Calculated properties

a-InGaZnO (In:Ga:Zn = 4:2:3), O atom (bonded to 2 In, 1 Ga and 1 Zn; 2.62 Å from the defect) at an O vacancy holding one H (charge -1; as H on metal; the missing O was bonded to 3 In and 1 Zn; nearest metals In at 2.2 Å, In at 2.2 Å, Zn at 2.3 Å, In at 2.3 Å and Ga at 3.2 Å)
functional: LAK on r2SCAN geometries
remark: such values missed their lab check; a learned potential made the glass; it may ionize in a larger cell; metals trap two of the electrons, and in HSE06 such forms are almost never as stable as charge +1
quadrupole coupling C_Q of ¹⁷O: 1.56 MHz

a-InGaZnO (In:Ga:Zn = 2:1:1), O atom (bonded to 1 In, 1 Ga and 1 Zn at 1.94 to 2.06 Å), defect-free, quenched sample 1
functional: r2SCAN with semicore states
remark: such values missed their lab check; a learned potential made the glass
quadrupole coupling C_Q of ¹⁷O: 4.59 MHz

melt-quenched amorphous InGaZnO4 (quench rate 3 K/ps), O atom (bonded to 2 Ga and 1 Zn; 3.16 Å from the defect) at interstitial H (charge +1; as a hydroxyl; nearest metals Ga at 2.3 Å, Ga at 2.6 Å, In at 2.8 Å, In at 3.1 Å and In at 3.1 Å)
functional: HSE06 on r2SCAN geometries
remark: such values missed their lab check; a learned potential made the glass
quadrupole coupling C_Q of ¹⁷O: 4.55 MHz

amorphous In-Ga-Zn oxide (In:Ga:Zn = 1:2:1), O atom (bonded to 3 Ga at 1.83 to 1.88 Å), defect-free, quenched sample 1
functional: LAK on r2SCAN geometries
remark: such values missed their lab check; a learned potential made the glass
quadrupole coupling C_Q of ¹⁷O: 4.99 MHz

amorphous oxide of In and Zn in the atomic ratio 1:2, O atom (bonded to 2 In and 2 Zn at 1.95 to 2.36 Å), defect-free, quenched sample 1
functional: r²SCAN
remark: such values missed their lab check; a learned potential made the glass; the sign means little, as η is near 1
quadrupole coupling C_Q of ¹⁷O: 1.28 MHz
field-gradient asymmetry η: 0.93

amorphous In-Ga oxide (In:Ga = 2:1), O atom (bonded to 2 In and 2 Ga; 3.76 Å from the defect) at interstitial H (charge -1; as H on metal; nearest metals In at 1.8 Å, In at 2.2 Å, Ga at 2.3 Å, In at 2.6 Å and Ga at 3.5 Å)
functional: LAK on r2SCAN geometries
remark: such values missed their lab check; a learned potential made the glass; usually not the lowest form at this charge; the sign means little, as η is near 1
quadrupole coupling C_Q of ¹⁷O: 3.02 MHz

a-InGaZnO (In:Ga:Zn = 3:1:1), O atom (bonded to 3 In and 1 Zn; 2.79 Å from the defect) at an O vacancy (charge 0; the missing O was bonded to 3 In and 1 Ga; nearest metals Ga at 1.6 Å, In at 1.8 Å, In at 2.4 Å, In at 2.7 Å and In at 3.4 Å)
functional: LAK on r2SCAN geometries
remark: such values missed their lab check; a learned potential made the glass
quadrupole coupling C_Q of ¹⁷O: -3.64 MHz

amorphous In2O3, O atom (bonded to 4 In at 2.14 to 2.23 Å), defect-free, quenched sample 4
functional: r²SCAN
remark: such values missed their lab check; a learned potential made the glass
quadrupole coupling C_Q of ¹⁷O: -1.65 MHz
field-gradient asymmetry η: 0.55

amorphous In-Ga-Zn oxide (In:Ga:Zn = 4:1:1), O atom (neighbours Zn at 1.89 Å (which has 4 O), Zn at 1.96 Å (5 O), In at 1.98 Å (5 O); 2.5 Å from the defect) at an O vacancy holding one H (charge -1; as H on metal; the missing O was bonded to 4 In; nearest metals Ga at 1.7 Å, In at 1.7 Å, In at 1.8 Å, In at 3.2 Å and Zn at 3.6 Å)
functional: LAK on r2SCAN geometries
remark: such values missed their lab check; a learned potential made the glass; it may ionize in a larger cell; metals trap two of the electrons, and in HSE06 such forms are almost never as stable as charge +1
quadrupole coupling C_Q of ¹⁷O: -4.37 MHz
field-gradient asymmetry η: 0.80

a-InGaZnO (In:Ga:Zn = 2:3:1), O atom (bonded to 3 In; 3.90 Å from the defect) at interstitial H (charge -1; as H on metal; nearest metals In at 1.8 Å, Ga at 1.8 Å, Zn at 2.8 Å, Ga at 3.0 Å and In at 3.1 Å)
functional: r²SCAN
remark: such values missed their lab check; a learned potential made the glass; usually not the lowest form at this charge
quadrupole coupling C_Q of ¹⁷O: 5.36 MHz
field-gradient asymmetry η: 0.83

amorphous oxide of In and Zn in the atomic ratio 1:3, O atom (bonded to 1 In and 3 Zn; 3.44 Å from the defect) at interstitial H (charge -1; as a hydroxyl; nearest metals Zn at 2.2 Å, Zn at 2.3 Å, Zn at 2.4 Å, Zn at 2.6 Å and In at 2.8 Å)
functional: HSE06 on r2SCAN geometries
remark: such values missed their lab check; a learned potential made the glass; it may ionize in a larger cell; metals trap two of the electrons, and in HSE06 such forms are almost never as stable as charge +1
quadrupole coupling C_Q of ¹⁷O: 2.75 MHz

amorphous oxide of Ga and Zn in the atomic ratio 1:2, O atom (bonded to 3 Zn; to 4 Zn without the defect; 3.97 Å from the defect) at an O vacancy holding one H (charge -1; as H on metal; the missing O was bonded to 1 Ga and 3 Zn; nearest metals Zn at 1.5 Å, Zn at 1.6 Å, Zn at 1.8 Å, Zn at 2.0 Å and Zn at 3.3 Å)
functional: r²SCAN
remark: such values missed their lab check; a learned potential made the glass; metals trap two of the electrons, and in HSE06 such forms are almost never as stable as charge +1
quadrupole coupling C_Q of ¹⁷O: 4.30 MHz
field-gradient asymmetry η: 0.19